Simulation summary

Within BEEF-vdW, RuPdGa2 [Fm-3m, cubic] is found to have a N(E) within ~0.2 eV of E_F of 0.420 states/eV per atom and an average Fermi velocity of 5.027 10⁵ m/s.

Within DFT-PBEsol, Sc6Sn2N [Fm-3m, cubic] is found to have a Poisson's ratio (Voigt–Reuss–Hill average) of 0.281, an aggregate compressional wave velocity V_P of 5.443 km/s, a speed of sound (shear waves, polycrystal) of 3.002 km/s and a θ_D from elastic constants of 370.3 K.

Within DFT-HSE06, the (110) facet of ordered Ge0.25Si0.75 [I-42d, tetragonal] (7.8 Å film, hydrogen-capped) is found to have an IP of 5.03 eV.

Sc-site Hf in Sc2TiRh5B2 [P4/mbm, tetragonal] (1 in 8) was studied in DFT-HSE06, where its energy of substitution equals 0.42 eV.

Within DFT-HSE06, the (001) surface of Hf3CoGe2 [Pnma] (10.3 Å film) is found to have a theoretical E_gap of 0.00 eV.

A neutral F vacancy (site 3 of 3) in a sheet of MgSb2F8 (33-atom cell, from the pure elements) was studied in SevenNet-0 (machine-learned potential), where its formation energy E_f equals 3.47 eV.

Se-site P (site 1 of 2) in ordered HgS0.25Se0.75 [Pmm2, orthorhombic] (1 in 12) was studied in DFT-HSE06 (remark: doubtful: it includes the strain energy of another functional's geometry), where its energy of substitution equals 1.74 eV.

A neutral La-on-Sr antisite defect (next to 1 La, 12 Pt and 3 Sr) in Sr3LaPt8 [Cm, monoclinic] (36-atom cell, from the pure elements) was studied in DFT-PBEsol, where its formation energy E_f equals -0.72 eV.

Within PET-MAD-S 1.6 (machine-learned potential), Sc5SiS4 [I4/m, tetragonal] is found to have a formation energy per atom of -1.90 eV/atom.

Within DFT-HSE06, a neutral Ga-on-As antisite (site 1 of 3) in Ga6NP2As3 [C2] (36-atom cell) is found to have a theoretical E_LUMO − E_HOMO of 0.000 eV.

The (110) surface of NiCu3 [P4/mmm] (3.5 Å film) was studied in DFT (LDA), where its work function Φ equals 5.21 eV.

Ir-site Ni in B2 IrAl [Pm-3m, cubic] (1 in 16) was studied in SCAN (remark: doubtful), where its N(E) within ~0.4 eV of E_F equals 0.272 states/eV per atom.

B-site F in V3B2 [P4/mbm, tetragonal] (1 in 12) was studied in DFT-r2SCAN, where its energy of substitution equals 0.91 eV.

Within optB88-vdW, the (100) facet of TiV5 [Cmmm, orthorhombic] (4.3 Å film) is found to have a work function Φ of 3.94 eV.

The neutral Al vacancy (14-fold site) in Pd4CuAl3 [P4/mmm, tetragonal] (32-atom cell) was studied in DFT-HSE06, where its N(E) within ~0.4 eV of E_F equals 0.268 states/eV per atom.

A neutral Se-on-S antisite defect (site 1 of 3) in ZrSnS3Se [Cm, monoclinic] (36-atom cell) was studied in rVV10, where its N(E) within ~0.4 eV of E_F equals 0.260 states/eV per atom.

Within MEAM (force field), Ti5Co7 [P-3m1, trigonal] is found to have a bulk elastic modulus of 178 GPa.

Within PET-OMat-S (machine-learned potential), Ti2TaSn [P4/mmm] is found to have a cell volume per atom of 18.3 Å^3/atom.

N-site P (next to 6 Mo) in Ti2Mo6CN3 [C2, monoclinic] (1 in 9) was studied in DFT-r2SCAN, where its energy of substitution equals 2.70 eV.

The (101) facet of FeCo2Al3 [P4/mmm, tetragonal] (5.4 Å film) was studied in PBEsol+DMFT, where its largest paramagnetic-state d-shell local moment at long times equals 1.789 μB, its instantaneous d-shell moment (maximum over sites) equals 2.310 μB and its quasiparticle mass enhancement equals 3.224.

The (100) facet of VBiO3 [Pnma, orthorhombic] (8.4 Å film) was studied in r2SCAN+rVV10, where its electron affinity equals 3.66 eV.

The (100) facet of BaPd2P4 [I4/mmm, tetragonal] (13.6 Å film) was studied in DFT-HSE06, where its N(E) within ~0.2 eV of E_F equals 0.127 states/eV per atom.

The (110) facet of Ag3Cu7 [P4/mmm, tetragonal] (4.0 Å film) was studied in DFT-r2SCAN, where its work function Φ equals 4.49 eV.

The (100) facet of YCo2Ga2 [P4/nmm, tetragonal] (8.1 Å film) was studied in DFT-PBEsol, where its mean nearest-neighbour distance equals 2.407 angstrom, its distance between the top and bottom atomic planes of the slab equals 7.287 angstrom and its shortest interatomic distance equals 2.272 angstrom.

Within vdW-DF3-opt2, Zn-site Au (site 1 of 4) in BeZn4S5 [R3m, rhombohedral] (1 in 12) is found to have a theoretical max. energy gap near E_F of 1.685 eV and a theoretical E_LUMO − E_HOMO of 0.000 eV.

Within DFT-r2SCAN, Ti-site Zr (site 1 of 2) in Ti2AlC [R3m, rhombohedral] (1 in 14) is found to have an a-axis lattice constant of 3.071 angstrom, a cell parameter along the c axis of 20.75 angstrom, an average bond length at the dopant site (3 nearest neighbors) of 2.230 angstrom and a ΔV/V (per-atom volumes) of 1.873 %.

Within DFT (LDA), the (11-20) surface of RbIrPoO6 [P312] (5.5 Å film) is found to have a theoretical E_gap of 0.00 eV.

The (100) facet of CaMg5Ga2 [Immm, orthorhombic] (10.1 Å film) was studied in DFT-PBEsol, where its surface energy equals 0.82 J/m^2.

K2NaAu3C6 [C2/m, monoclinic] was studied in DFT-PBEsol, where its formation energy per atom equals 0.28 eV/atom.

The (110) facet of B1 cerium nitride (7.1 Å film) was studied in optPBE-vdW, where its theoretical E_gap equals 0.00 eV. In the lab, bulk CeN (Fm-3m) shows a band gap of 0 eV (a metal, no gap).

Within DFT-r2SCAN, K2AgNiBr6 [R-3, rhombohedral] is found to have a formation energy per atom of -1.19 eV/atom.

The (010) facet of ordered Mg0.5Cd0.5S0.5Se0.5 [Pmc2_1, orthorhombic] (14.4 Å film) was studied in DFT-HSE06, where its mean nearest-neighbour distance equals 2.505 angstrom, its distance between the top and bottom atomic planes of the slab equals 12.35 angstrom and its shortest interatomic distance equals 2.459 angstrom.